Calculated properties

Crystal  Space group  Case  Functional  Remark  Result
otherwise H-saturated Si(110) surface  -  band of the antisymmetric deformation of CH3 bonded to Si (mixed with the antisymmetric deformation of CH3 bonded to Ga; 2 modes per cell) at the reacting site after the step Ga(CH3)3(g) → Ga(CH3)2* + CH3* (at two bonded surface atoms (bare Si and bare Si)), cell area 1.3 nm²  PBEsol  the product may have lower forms  intensity-weighted average harmonic wavenumber 1369 cm-1
baddeleyite-type HfO2  -  Zr_Hf–Zr_Hf center, charge -1, spin 1/2, about C1 symmetry, nucleus: Zr with 7 O at 2.10 to 2.27 Å, part of the defect, 3.29 Å from the atom with the most spin  r2SCAN on HSE06 geometries  hardly checked against measurements for such a metal; the orbital term is left out, and may be large; the isotropic part lacks core polarization; in a test radical the isotropic part was over 25% off the all-electron value  anisotropic component (A∥ − A_iso)/2 of the ⁹¹Zr hyperfine tensor -8.80 MHz
clean InAs(110)  -  Zn atom (in C2H5Zn; bonded to C, and to As of the surface) of the adsorbed product of the step ZnEt2 → ZnEt* + Et*, adsorbed at an areal density of 0.64/nm²  PBEsol ΔSCF on r2SCAN+rVV10 geometries  not checked against measurements; the product may have lower forms  ΔEB(Zn 2p3/2) relative to Zn bonded to 2 C in gas-phase DEZ -1.26 eV
alpha-Al2O3  R-3c, No. 167  Hf_Al–v_Al center, charge -1, spin 1/2, about C1 symmetry, nucleus: Al with 6 O at 1.85 to 1.94 Å, 1.89 Å from the atom with the most spin  PBEsol on HSE06 geometries  the isotropic part lacks core polarization  a_iso(²⁷Al) -15.1 MHz; ²⁷Al anisotropic hyperfine constant b (A∥ = a + 2b) 0.74 MHz
O-vacancy defect near the interface of an amorphous HfO2 film on amorphous SiO2 (model #2)  -  1.0 Å into the amorphous HfO2 from interface 1, total charge 0, reaction: the O vacancy + H2 → 2 H on its cations  HISS  one path at one site in one model; the H2 is bound to the site; not checked against measurements  initial-state energy on the reaction path, measured from the bare neutral site and isolated H2 0.54 eV; relative energy of the transition state (zero: separated neutral site and H2 gas molecule) 0.66 eV; energy of the reaction-path end point relative to the neutral site and H2 at infinite separation -0.80 eV
a-InZnO (In:Zn = 2:1)  -  O atom (bonded to 3 In and 1 Zn; 3.15 Å from the defect) at interstitial H (charge +1; as a hydroxyl; nearest metals Zn at 2.4 Å, In at 2.6 Å, In at 2.8 Å, In at 2.8 Å and In at 3.4 Å)  r²SCAN  not checked against measurements; a learned potential made the glass; includes a lasting rearrangement of the glass; without the cell's charged background, about 0.2 eV higher per unit of positive charge; with the core hole its sign may differ  O 1s binding energy shift in the initial-state approximation, relative to the O mean in the pristine film -0.24 eV; O 1s BE shift (initial state only, same atom, defective minus pristine) 0.08 eV
encounter complex in the gas-phase protolytic reaction of Nb(NH2)F4 with NH3 yielding Nb(NH2)2F3 and HF  -  multiplicity = 1  r2SCAN-D4//ωB97X-D3(BJ)  not checked against measurements  enthalpy change from the free reactants at 298 K -86.6 kJ/mol
Al3 Ti1  I4/mmm, No. 139  Os diffusion via vacancies, starting pair Os_Al–V_Al, lowest pair with Os at Ti's site, elemental or spontaneous-vacancy rich limits, no competing compounds  RPBE on r2SCAN geometries  the same calculation in r2SCAN missed its lab check; diffusion in real samples may be far faster  activation energy for diffusion including vacancy formation in the titanium-rich limit 2.73 eV; activation energy for diffusion including vacancy formation in the aluminum-rich limit 3.25 eV
amorphous Ga-Zn oxide (Ga:Zn = 1:1)  -  O atom (bonded to 3 Ga at 1.86 to 2.03 Å), defect-free, quenched sample 3  r²SCAN  such values missed their lab check; a learned potential made the glass  ¹⁷O NMR quadrupolar coupling parameter C_Q 5.58 MHz; EFG tensor asymmetry 0.35
a-SiO2 (4.1 OH/nm²)  -  band of the N-C stretch of CH2 bonded to C and N (mixed with the N-C stretch of CH3 bonded to N; the higher in wavenumber of 2 such; one mode per cell) at the reacting site before the step (O)2Hf(NEtMe)2* + H2O → (O)2Hf(NEtMe)(OH)* + HNEtMe (earlier: Hf(NEtMe)4 binds at O-H and loses NEtMe as HNEtMe, then the grafted group loses NEtMe as HNEtMe to another O-H), cell area 1.5 nm²  PBEsol  not checked against measurements; one small patch, and a learned potential made the glass  integrated IR absorption intensity per cell, polarised along the surface normal 0.8 km/mol
a-GaZnO (Ga:Zn = 2:1)  -  O atom (bonded to 2 Ga and 1 Zn; 2.67 Å from the defect) at an O vacancy holding one H (charge +1; as H on metal; the missing O was bonded to 2 Ga and 1 Zn; nearest metals Ga at 2.1 Å, Zn at 2.4 Å, Ga at 2.5 Å, Ga at 2.6 Å and Zn at 3.2 Å)  LAK on r2SCAN geometries  such values missed their lab check; a learned potential made the glass  ¹⁷O NMR quadrupolar coupling parameter C_Q 4.78 MHz
a 4-atom Bi cluster on 4H-SiC(0001), with one H on each top Si atom  -  lowest form found, unreacted with the surface  PBEsol  the same calculation in r2SCAN+rVV10 missed its lab check; rests on an intact structure that is metastable against reacting with the surface  island binding energy per atom with respect to well-separated adatoms (> 0 if bound) 2.37 eV; adatom detachment energy (one atom, final state an isolated adatom) 3.99 eV
α-GaN  -  Fe_Ga–In_Ga center, charge +1, spin 2, about Cs symmetry, nucleus: Ga with 4 N at 1.94 to 1.98 Å, 3.17 Å from the atom with the most spin, mean of 2 alike  r2SCAN on HSE06 geometries  -  ⁶⁹Ga quadrupolar coupling constant CQ 10.7 MHz; net spin within the atom's Voronoi cell 0.010 electrons
the aqueous cleavage of the Si-Si bond of SiF3-SiH2PH2 (a cluster model of phosphorus-doped silicon) by OH⁻  -  3 further explicit waters, etchant at 1 mol/L, associative path  ωB97M-V/SMD//B3LYP-D4  this method missed its lab check  free-energy difference at 25 °C (first intermediate, an adduct, minus separated reactants) -68.8 kJ/mol; Gibbs free energy ΔG at 25 °C of the second transition state, in which the Si–Si bond breaks, referenced to infinitely separated reactants -0.3 kJ/mol; relative Gibbs energy ΔG of INT2 (bond cleaved, incoming group bound to the central atom, 25 °C, separated reactants as zero) -14.2 kJ/mol; ΔG of the product complex vs. separated reactants (25 °C) -181.1 kJ/mol
Sc/Nb-substituted BaTiO3 in the perovskite structure (1 Ti-site Sc and 1 Ti-site Nb per 8 f.u.)  -  most stable configuration found, fully relaxed, monoclinic Cm, pseudocubic a ≤ b ≤ c  r2SCAN+rVV10  not checked against measurements; the cell is polar, so this may be a frozen ferroelectric's response; includes local shifts around the defects  ionic polarisation (point-charge model, formal valences) 19.3 μC/cm2
β-Si3N4  P63/m  Tc on Si's site, charge -2, spin 1/2, about C1 symmetry, nucleus: N with 2 Si at 1.64 to 1.65 Å and 1 Tc at 1.96 Å, 1.96 Å from the atom with the most spin  r2SCAN on HSE06 geometries  -  ¹⁴N NQCC 0.86 MHz; net spin within the atom's Voronoi cell 0.053 electrons
O vacancy with added 2 H near the interface of SiO2 on the polar faces of 4H-SiC  -  3.1 Å into a-SiO2 from interface 1 (a-SiO2 on Si-face (0001) 4H-SiC)  HSE06  one site in one model; the passivant doesn't stay bonded at the defect; this method missed its lab check  Fermi-contact term A_iso for Si-29, atom of highest spin density, q = +3 -1016.5 MHz
zinc-blende GaAs  F-43m, No. 216  Be_Ga center, charge -1, atom: As with 1 Be at 2.30 Å and 3 Ga at 2.45 Å, 2.3 Å from the defect  r2SCAN ΔSCF  such values missed their lab check; one k-point can split like atoms by about 0.3 eV  As 3d BE shift vs. pristine crystal -0.45 eV; As 3d BE shift due to initial-state effects, relative to the perfect lattice -0.49 eV; final-state contribution to the As 3d core-level shift relative to the perfect crystal 0.04 eV
the reaction Ir(EtCp)(cod)* → Ir(cyclo[CCH2CH2CHCHCH2CH2CH])(EtCp)* + H* on Ir(111) precovered with 5.6 CO per nm²  -  1.61 nm² cell, cod: 1,5-cyclooctadiene  r2SCAN+rVV10//rev-vdW-DF2  the same calculation in rev-vdW-DF2 missed its lab check on clean surfaces' barriers; the barrier may be too high, as the path starts above the reactants' lowest state  barrier height from the adsorbed reactant to the transition state 0.95 eV; ΔΔE_TS (covered − clean, each vs. gas phase) 0.43 eV
BN  F-43m  Cr on B's site, charge -2, spin 5/2, about Td symmetry, nucleus: B with 4 N at 1.48 to 1.59 Å, 2.58 Å from the atom with the most spin, mean of 12 alike  HSE06  in a test radical the isotropic part was over 25% off the all-electron value  boron-11 hyperfine tensor eigenvalue closest to zero 0.96 MHz; principal ¹¹B hyperfine coupling constant with the second-largest absolute value 1.22 MHz; largest-magnitude principal value of A(¹¹B) 4.46 MHz; core-polarization contribution to the ¹¹B isotropic hyperfine coupling constant -0.19 MHz
zinc-blende SiGe  F-43m  Zn on Si's site, an ordered alloy, charge -1, spin 1/2, about Cs symmetry, nucleus: Si with 4 Ge at 2.40 to 2.41 Å, 6.05 Å from the atom with the most spin, mean of 2 alike  HSE06  probably depends on the cell's size; the isotropic part lacks core polarization  ²⁹Si A-tensor principal component of least magnitude -5.46 MHz; middle principal silicon-29 HFC value by magnitude -5.79 MHz; ²⁹Si A-tensor eigenvalue of greatest magnitude -18.5 MHz
Au substituting for Ti in amorphous TiB2  -  averaged over sites  r²SCAN  not checked against measurements; a learned potential made the glass; other atoms move most in some hops; some hops don't start from their lowest state; some hops end in hardly any well; sites were chosen for an easy hop of the host's atom  migration barrier into a neighboring Ti vacancy 0.83 eV
a-GaZnO (Ga:Zn = 1:5)  -  Zn atom (bonded to 3 O at 1.86 to 2.02 Å), quenched structure 4, no defects  HSE06 on r2SCAN geometries  such values missed their lab check; a learned potential made the glass; the sign means little, as η is near 1  nuclear quadrupole coupling constant C_Q of ⁶⁷Zn -42.7 MHz
P-substituted zinc blende Al0.67Sc0.33N (2.08% of anion sites)  -  fully relaxed Al32Sc16PN47 supercell, one special quasi-random structure  LDA  not checked against measurements  unit-cell dimension a 4.516 Å
F-doped amorphous Ga-Zn-O (one F_O, Ga:Zn = 5:1)  -  O site with O–Ga bonds of 1.85, 1.85 and 1.89 Å before defect formation, εF at the CBM, μ = ½E(F2) and ½E(O2)  r²SCAN  a learned potential made the glass; not checked against measurements; one site in one model; it settled at another place or with other bonds  E_form, charge state +1 0.27 eV
adsorbed AlHI → adsorbed AlI + adsorbed H on θ-CuAl2(101) with Al/Cu termination  -  -  harmonic transition-state theory on RPBE//rev-vdW-DF2  the saddle has no imaginary mode on a rigid slab  log₁₀ of the forward rate constant kf (s⁻¹) at 200 °C 10.0; log₁₀ of the forward rate constant kf (s⁻¹) at 300 °C 10.4; log₁₀ of the forward rate constant kf (s⁻¹) at 400 °C 10.7; log10 of the backward rate constant in site⁻¹ s⁻¹ at 300 °C and unit coverages 7.9
HfZrO4  Pc  W on Hf's site next to interstitial O, polar orthorhombic phase, Hf and Zr in alternate (001) planes, charge 0, at a 3-fold site of O, C1 symmetry, local vibrational mode: the 2nd highest of 2, mostly of atoms other than the defect's O  r²SCAN  may lie within the host's longitudinal optical band  fraction of the mode's kinetic energy on one O atom 2.44 Å from the defect O atom 0.37; mode KE fraction on one nearby O 0.18; fraction of the mode's kinetic energy on one O atom 2.28 Å from the defect O atom 0.10; fraction of the mode's kinetic energy localized on the defect's O atom 0.08; fraction of the mode's kinetic energy on one O atom 2.72 Å from the defect O atom 0.04
AlN(0001), with three F for every four top Al atoms  -  surface Al atom (bonded to 3 N; 1.9 Å below the adsorbate-free surface's top heavy atom) beside intact adsorbed InMe3, coverage 1.00 per nm²  HSE06 ΔSCF on r2SCAN+rVV10 geometries  its lab check passed, but had no case like this; the slab has an unscreened polarization field; partly dissociated, with a bond stretched by over 18%; the slab's own field lowers the top's lines by roughly 0.55 eV against the substrate's; at best metastable, as a reacted form is lower; a bond of the surface opens  Al 2p3/2 relative binding energy (substrate line set to zero) 0.63 eV
amorphous In-Ga oxide (In:Ga = 1:5)  -  In atom (bonded to 6 O; 3.79 Å from the defect) at interstitial H (charge -1; as H on metal; nearest metals Ga at 1.6 Å, Ga at 1.9 Å, Ga at 2.6 Å, Ga at 2.9 Å and Ga at 3.0 Å)  r²SCAN  such values missed their lab check, which had only other elements; a learned potential made the glass; usually not the lowest form at this charge  ¹¹⁵In C_Q 93 MHz; EFG tensor asymmetry 0.57
organosilicate glass (SiCOH) with CH3/Si = 1/3 (Si30C10O55H30 model)  -  reaction Si-O + CH3OH → Si-OCH3 + H-O of one molecule with one Si-O bond, attack at the Si of one SiO4 unit, 1.62 Å bond taken as typical, leaving O shared by 2 Si with a bridging angle of 136°  PBE0-D3(BJ) on r2SCAN+rVV10 geometries  the glass is a bond-switching model  theoretical supercell bandgap at the Γ point prior to insertion of the molecule 8.00 eV; theoretical cell bandgap at the Γ point with the molecule adjacent, prior to reaction 7.28 eV; theoretical HOMO–LUMO gap of the product cell at Γ 7.89 eV
amorphous mixed oxide of indium, gallium and zinc in the atomic proportions 2:1:3  -  Ga atom (bonded to 4 O at 1.81 to 1.88 Å), quenched structure 4, no defects  r²SCAN  such values missed their lab check; a learned potential made the glass  ⁷¹Ga QCC (C_Q) 16.9 MHz; EFG tensor asymmetry 0.87
Te on Se's site beside a vacancy of Se across the layer in free-standing monolayer 2H-WSe2  -  -  HSE06  not checked against measurements  binding energy Eb (> 0 is attractive) for neutral pair from neutral constituents -0.08 eV